First-principles data

With LDA on r2SCAN+rVV10 geometries, we obtain for a slab model of the monoclinic Hf0.5Zr0.5O2 (-111) surface (P21/c, free-standing, 6 cation layers) (Hf/Zr alternating planes, non-passivated, 2 Sm_Hf and 1 V_O in each 44 Å² cell, dopants placed in the outermost cation layer) (remark: not checked against measurements) a samarium dissolution energy (bixbyite Sm2O3 in, monoclinic HfO2 out) of -0.541 eV per Sm and a doping-induced change in the vacuum level difference (dopant-side surface minus opposite surface) of -1.21 eV.